Calculated properties

Crystal & Symmetry & Functional & Mean atomic volume [Å³/atom] \\
\hline
GaAcSrO4 & I4mm & MACE-MPA-0 (machine-learned potential) & 14 \\